Simulation summary

According to LAK, calcium lanthanum magnesium arsenide (CaLaMg4As4) (C2/m) has a density of states N(E) averaged over approximately EF ± 0.4 eV of 0.251 states/eV per atom. According to r2SCAN, intermetallic SrPt2Al9 (P6/mmm) (cell parameters taken from SrCo2Al9) has a density of states N(E) averaged over approximately EF ± 0.4 eV of 0.349 states/eV per atom. According to r2SCAN, calcium niobium tin oxide (Ca3NbSn2O9) (P-3m1) has a density of states N(E) averaged over approximately EF ± 0.4 eV of 0.384 states/eV per atom. At the HSE06 level, intermetallic Ba3Mg2ZnCu6 (C2/m) shows a density of states N(E) averaged over approximately EF ± 0.4 eV of 0.436 states/eV per atom. At the WC level, CsRbPdCuCl6 (I-4m2) shows a density of states N(E) averaged over approximately EF ± 0.4 eV of 0.245 states/eV per atom. According to HSE06, intermetallic Ta2NbRh9 (P-3m1) has a density of states N(E) averaged over approximately EF ± 0.4 eV of 0.372 states/eV per atom, a shear modulus (VRH average) of 174.9 GPa, a Hill-averaged Young's modulus of 438.1 GPa, a C11 of 552.5 GPa, a C12 of 180.5 GPa and a C13 of 153.2 GPa. According to r2SCAN, Ag2SO2 (Fdd2) has a density of states N(E) averaged over approximately EF ± 0.4 eV of 0.399 states/eV per atom. At the r2SCAN level, Ga3Al3P2Sb4 (P3m1) (cell parameters taken from Ga3Al3P2As4) shows a density of states N(E) averaged over approximately EF ± 0.4 eV of 0.040 states/eV per atom. According to AM05, In2Al5N4As3 (R3m) has a density of states N(E) averaged over approximately EF ± 0.4 eV of 0.227 states/eV per atom. According to LDA, vanadium chromium sulfide (VCr2S6) (P-31m) has a density of states N(E) averaged over approximately EF ± 0.4 eV of 0.710 states/eV per atom, a spin polarization P close to the Fermi level of 54.83 % and a largest on-site spin moment of 2.442 Bohr magnetons. At the r2SCAN level, strontium zinc gallium germanide (SrZn2GaGe) (Fmm2) shows a density of states N(E) averaged over approximately EF ± 0.4 eV of 0.219 states/eV per atom. According to MGGAC, GaAl5N5P (P3m1) has a density of states N(E) averaged over approximately EF ± 0.4 eV of 0.073 states/eV per atom. At the PBEsol+SOC level, intermetallic Nb2CoPd3 (C2) shows a density of states N(E) averaged over approximately EF ± 0.4 eV of 0.884 states/eV per atom and a mixing enthalpy with respect to Immm NbPd2 and Immm NbCo2 of 56.40 meV/atom. At the optB88-vdW level, CaGe2P2 (C2/m) shows a density of states N(E) averaged over approximately EF ± 0.4 eV of 0.096 states/eV per atom. According to r2SCAN, intermetallic TaRh2 (P2_1/m) has a density of states N(E) averaged over approximately EF ± 0.4 eV of 0.622 states/eV per atom. At the LDA level, intermetallic Ti4Ru (R-3m) shows a density of states N(E) averaged over approximately EF ± 0.4 eV of 1.068 states/eV per atom. At the PBEsol+SOC level, Mo2Pt2Se7Te (P3m1) (on the lattice of Zr2Pt2Se7Te) shows a density of states N(E) averaged over approximately EF ± 0.4 eV of 0.679 states/eV per atom and a largest on-site spin moment of 0.000 Bohr magnetons. According to r2SCAN, ordered Mg0.25Zn1.75Si (P-43m) (remark: doubtful) has a density of states N(E) averaged over approximately EF ± 0.4 eV of 0.204 states/eV per atom. According to r2SCAN+SOC, Y6In3PN2 (C2/m) (on the lattice of Sc6In3PN2) has a density of states N(E) averaged over approximately EF ± 0.4 eV of 0.391 states/eV per atom. At the r2SCAN level, Nb8AsP7 (Cmm2) (+1.6% biaxial strain in the (010) plane) shows a density of states N(E) averaged over approximately EF ± 0.4 eV of 0.241 states/eV per atom, a strain energy per atom of 7.936 meV/atom and a mean in-plane stress σ∥ (positive = tensile) of 4.802 GPa. According to optB88-vdW, intermetallic Mg3Pd6Ag2Au (C2/m) ((001) plane strained biaxially by +0.8%) has a density of states N(E) averaged over approximately EF ± 0.4 eV of 0.379 states/eV per atom. According to LDA, GeAs2 (Pa-3) has a density of states N(E) averaged over approximately EF ± 0.4 eV of 0.356 states/eV per atom. According to GFN1-xTB (tight binding), SiC (Ama2) (remark: doubtful: it relaxed to a cell whose proportions differ from the given one's by over 8%) has a density of states N(E) averaged over approximately EF ± 0.4 eV of 0.323 states/eV per atom. According to optB88-vdW, indium gold antimonide (InAu2Sb) (P1) has a density of states N(E) averaged over approximately EF ± 0.4 eV of 0.387 states/eV per atom. According to HSE06, intermetallic LaHf2Cd3In6 (C2/m) (cell parameters taken from LaHf2Zn3In6) has a density of states N(E) averaged over approximately EF ± 0.4 eV of 0.274 states/eV per atom. According to AM05, La2PtSi2Ge (Pmm2) has a density of states N(E) averaged over approximately EF ± 0.4 eV of 0.504 states/eV per atom. According to HISS, intermetallic Ti3Ag (Pm-3n) has a density of states N(E) averaged over approximately EF ± 0.4 eV of 0.695 states/eV per atom and a maximum zone-centre phonon frequency ω_max of the modelled cell of 310.7 cm-1. According to HISS, yttrium gallium selenide (Y2Ga2Se) (C2/m) has a density of states N(E) averaged over approximately EF ± 0.4 eV of 0.183 states/eV per atom. According to r2SCAN, Lu6As2PSb3 (C2/m) has a density of states N(E) averaged over approximately EF ± 0.4 eV of 0.134 states/eV per atom, a shear modulus (VRH average) of 52.86 GPa, a Hill-averaged Young's modulus of 129.0 GPa, a Poisson's ratio from the Hill-averaged bulk and shear moduli of 0.220, a speed of sound (longitudinal, polycrystalline) of 4.081 km/s and a polycrystalline transverse sound velocity of 2.445 km/s. According to r2SCAN, intermetallic Zr3Ir6FeCo2 (C2/m) (remark: not the ground state; doubtful: it relaxed to a cell whose proportions differ from the given one's by over 8%) has a density of states N(E) averaged over approximately EF ± 0.4 eV of 0.592 states/eV per atom, a spin polarization P close to the Fermi level of -32.08 %, a shear modulus (VRH average) of 98.85 GPa, a Hill-averaged Young's modulus of 258.9 GPa, a maximum zone-centre phonon frequency ω_max of the modelled cell of 261.1 cm-1 and a largest on-site spin moment of 3.308 Bohr magnetons. According to PBEsol, intermetallic NbCo5 (Cmmm) has a density of states N(E) averaged over approximately EF ± 0.4 eV of 1.148 states/eV per atom, a spin polarization P close to the Fermi level of -33.27 %, a maximum zone-centre phonon frequency ω_max of the modelled cell of 280.1 cm-1 and a largest on-site spin moment of 1.247 Bohr magnetons. At the LDA level, ordered Zr2Se0.5S0.5 (C2/m) shows a density of states N(E) averaged over approximately EF ± 0.4 eV of 0.639 states/eV per atom.